When MgCd2S3 (Imm2) is calculated with r2SCAN's bands fitted to HSE06's (with spin-orbit coupling), the E_g used (HSE06+SOC) is 2.81 eV.

We ran r2SCAN's bands fitted to HSE06's (with spin-orbit coupling) on SnGeO3 (R-3) and found that its E_g used (HSE06+SOC) is 2.59 eV.

When cobalt phosphoselenide (Pbca, no. 61) is calculated with r2SCAN's bands fitted to HSE06's (with spin-orbit coupling), the E_g used (HSE06+SOC) is 1.44 eV.

When CsSbS2 (P21/c, no. 14) is calculated with r2SCAN's bands fitted to HSE06's (with spin-orbit coupling), the E_g used (HSE06+SOC) is 2.59 eV.

We ran r2SCAN's bands fitted to HSE06's (with spin-orbit coupling) on MgSiAsP (I212121, no. 24) and found that its E_g used (HSE06+SOC) is 1.87 eV.

When Cu2MgIn2S5 (Cm) is calculated with r2SCAN's bands fitted to HSE06's (with spin-orbit coupling), the E_g used (HSE06+SOC) is 1.26 eV.

When PdBiSbO6 (P312, no. 149) is calculated with r2SCAN's bands fitted to HSE06's (with spin-orbit coupling), the E_g used (HSE06+SOC) is 1.61 eV.

We ran r2SCAN's bands fitted to HSE06's (with spin-orbit coupling) on Ag2In2SiSe6 (Cc) and found that its E_g used (HSE06+SOC) is 1.41 eV.